Computed values

N at the O site near the Al0.25Ga0.75N(0001) interface with Al2O3 on top, a-Al2O3/Al0.25Ga0.75N(000-1) N-face, interface 2, 1.7 Å into the a-Al2O3, site bonded to 3 Al by HISS (remark: one site in one model; includes a wider rearrangement of the stack; not converged with the cell's size; the same calculation in HSE06 missed its lab check) → disproportionation energy U_eff for 2 D^q → D^(q+1) + D^(q−1), q = +2 1.28 eV, disproportionation energy U_eff for 2 D^q → D^(q+1) + D^(q−1), q = +1 -0.78 eV
the gas-phase abstraction In(CH3)3 + O → In(CH2)(CH3)2 + OH by transition-state theory with Eckart tunneling on ωB97M-V//ωB97X-D3(BJ) (remark: in ωB97M-V at 300 °C it's limited by collisions, so only an upper bound; overstated, as the saddle lies below the reactants; the pair may be trapped as a complex) → log₁₀ reaction probability per collision (100 °C, high-pressure limit) 0.0, log₁₀ reaction probability per collision (200 °C, high-pressure limit) 0.0, log₁₀ reaction probability per collision (300 °C, high-pressure limit) 0.0, log₁₀ reaction probability per collision (400 °C, high-pressure limit) 0.0
the reaction TaCp2* + H* → Ta(Cp)* + CpH* on N-terminated ε-TaN(10-11) by harmonic transition-state theory on optB88-vdW//rev-vdW-DF2 (remark: the same calculation in rev-vdW-DF2 missed its lab check on barriers; the barrier may be far too high, as the path may not begin at the reactant's lowest pose) → log₁₀(k_1/s⁻¹), forward step, per site with θ = 1 for each adsorbed reactant, T = 200 °C -18.9, log₁₀(k_1/s⁻¹), forward step, per site with θ = 1 for each adsorbed reactant, T = 300 °C -13.1, log₁₀(k_1/s⁻¹), forward step, per site with θ = 1 for each adsorbed reactant, T = 400 °C -9.0, common logarithm of the rate constant of the back reaction in s⁻¹ per site, at 300 °C and unit coverages -10.1
amorphous Ta50N32O18 with one Ta atom replaced by Nb, arithmetic mean over sites by DFT-r2SCAN (remark: not checked against measurements; a learned potential made the glass) → E_f of the substitutional defect relative to bulk Nb and bulk Ta -0.13 eV
SiHCl2 adsorbate on a C54-type TiSi2(111) slab with Si termination and 1.7 preadsorbed C6H6 per nm², cell cross-section 1.82 nm^2 by optB88-vdW//rev-vdW-DF2 (remark: the same calculation in rev-vdW-DF2 missed its lab check on clean surfaces; the clean surface's cell may differ in width) → shift in adsorption energy vs. the clean surface (positive if weaker) -0.31 eV
amorphous Ga-Zn-O with Ga:Zn = 1:1, O atom (bonded to 2 Ga and 1 Zn; 2.71 Å from the defect) at an O vacancy holding one H (charge -1; as H on metal; the missing O was bonded to 1 Ga and 3 Zn; nearest metals Zn at 1.7 Å, Zn at 1.9 Å, Ga at 2.2 Å, Zn at 2.6 Å and Ga at 3.2 Å) by HSE06 on r2SCAN geometries (remark: such values missed their lab check; a learned potential made the glass; metals trap two of the electrons) → ¹⁷O quadrupole coupling C_Q (eQV_zz/h) 5.51 MHz
adsorbed Si2H6 on rutile TiO2(110) after fluorination to 5.2 terminal plus 5.2 bridging F per nm², associative (non-dissociative) adsorption at 0.87 nm⁻² by r2SCAN+rVV10 (remark: not checked against measurements; depends on the slab's thickness; the surface is metastable, as it has a lower form; at best metastable, as a reacted form is lower in r2SCAN+rVV10) → E_ads (negative for stable adsorption) -0.28 eV
quartz-type germanium(IV) oxide, substitutional Be impurity at the Ge site (Be_Ge), dopant-favourable growth limit, (Δμ_Be, Δμ_Ge) = (-4.99, -3.08) eV with respect to the elements by r2SCAN with HSE06 band edges (remark: not converged with the cell's size; not checked against measurements) → E_form at the VBM (q = +3) 0.19 eV, E_form at the VBM (q = +2) 1.19 eV
titanium diboride in P6/mmm, vacancy-mediated migration of Hf, on the Ti sublattice, in a pair with one Ti vacancy by DFT-r2SCAN (remark: not checked against measurements; may not be converged with the cell's size) → solute–vacancy binding enthalpy at 0 K (positive when the pair is bound) 0.04 eV
amorphous InGaZnO4 with 6.9 OH/nm², band of the symmetric C-H stretch of CH2 bonded to C and N (2 modes per cell) at the reacting site before the step O-H* + O-SiH2(NEt2)* → (O)2SiH2* + HNEt2 (earlier: SiH2(NEt2)2 binds at O-H and loses NEt2 as HNEt2), supercell cross-section 1.2 nm² by DFT-PBEsol (remark: not checked against measurements; one small patch, and a learned potential made the glass; rough, from few k-points) → I_IR per cell (in-plane, x + y) 47 km/mol
polar orthorhombic (Pca21) HfO2 with Ti on 12.5% of the cation sites, (001) layer under equibiaxial strain of 0%, one Hf28Ti4O64 special quasi-random cell, domain-wall-free switching with interchange of spacer and polar sublayers by DFT-PBEsol (remark: not checked against measurements) → polarization reversal barrier 33.5 meV per formula unit, E_reversed − E_initial (dopants fixed in place) -0.2 meV per formula unit, switched charge density along c divided by two (P_s) 54.5 μC cm⁻²
the gas-phase dissociation CoCp(CO)(thf) → Co(CO)(thf) + Cp, thf: tetrahydrofuran by ωB97M-V//ωB97X-D3(BJ) (remark: not checked against measurements; a ground state's spin is unsure) → dissociation energy at 0 K 3.05 eV